First-principles data

crystal & case & method & remark & result \\
\hline
slab of Si(111) whose top-layer atoms are each capped with one Br & etch step (*Si)3SiBr + H2O(g) → (*Si)2SiBr(OH) + *SiH (H2O breaking the Si-Si back bond), 1.15 nm² surface cell & transition-state theory on HSE06-D3(BJ)//r2SCAN+rVV10 with a ωB97M-V cluster correction & r2SCAN+rVV10 missed its lab check on barriers; a higher saddle may lie on the way & log10 of the rate constant of crossing the barrier in s⁻¹ (from the adsorbed state, 25 °C) -37.9 \\
amorphous SiO₂ with an areal fluorine density of 4.1 atoms/nm² & etch step (*O)SiF3 + HF(g) + HF(g) → *OH + HF(g) + SiF4(g) (HF breaking the last Si-O back bond, with a second HF as the proton's relay; once the site has reacted with 2 HF), Si center with bond distances of 1.56, 1.57 and 1.57 Å to F and 1.60 Å to O before reaction, 1.60 Å bond cleaved, 1.45 nm² simulation cell & transition-state theory on rev-vdW-DF2//r2SCAN+rVV10 & r2SCAN+rVV10 missed its lab check on barriers; one patch of a glass that a learned potential made; one site of one small amorphous model; the surface is metastable, as it has a lower form & log10 of the rate constant of crossing the barrier in s⁻¹ (from the adsorbed state, 25 °C) -8.2; log10 of the rate constant of crossing the barrier in s⁻¹ (from the adsorbed state, 250 °C) -0.2; log10 of the rate constant of crossing the barrier in s⁻¹ (from the adsorbed state, 600 °C) 4.1 \\
slab of Ge(111) whose top-layer atoms are each capped with one H & etch step (*Ge)GeF3 → *GeF + GeF2(g) (GeF2 leaving), 1.25 nm² surface cell & transition-state theory on HSE06-D3(BJ)//r2SCAN+rVV10 & r2SCAN+rVV10 missed its lab check on barriers; the products lie above the transition state & log10 of the rate constant of crossing the barrier in s⁻¹ (25 °C) -7.9; log10 of the rate constant of crossing the barrier in s⁻¹ (250 °C) 1.1; log10 of the rate constant of crossing the barrier in s⁻¹ (600 °C) 5.9 \\
a-Si₃N₄ (NH₂ areal density = 4.3 nm⁻², NH areal density = 4.3 nm⁻²) & etch step (*N)2Si(OH)2 + H2O(g) + H2O(g) → (*N)Si(OH)3 + *NH + H2O(g) (H2O breaking the Si-N back bond, with a second H2O as the proton's relay; once the site has reacted with 1 H2O), Si site, starting coordination 2 O (1.63, 1.66 Å) + 2 N (1.75, 1.79 Å), rupture of the 1.75 Å bond, lateral cell area 1.16 nm² & transition-state theory on r2SCAN+rVV10 & this method missed its lab check on barriers; its edge-sharing tetrahedra may be unusually reactive; one patch of a glass that a learned potential made; one site of one small amorphous model; the surface is metastable, as it has a lower form & log10 of the rate constant of crossing the barrier in s⁻¹ (from the adsorbed state, 25 °C) -18.3; log10 of the rate constant of crossing the barrier in s⁻¹ (from the adsorbed state, 250 °C) -5.5; log10 of the rate constant of crossing the barrier in s⁻¹ (from the adsorbed state, 600 °C) 1.2 \\
hydroxylated monoclinic HfO₂(1̄11) with 2.3 terminal and 2.3 bridging OH/nm² & reaction Ni(CO)4 → Ni(CO)3* + CO (neutral ligand's displacement), 1.31 nm² surface cell & transition-state theory on r2SCAN+rVV10 & not checked against measurements & log10 of the rate constant of crossing the barrier in s⁻¹ (from the adsorbed state, 300 °C) 3.6; log10 of the rate constant of crossing the barrier in s⁻¹ (from the adsorbed state, 400 °C) 5.0 \\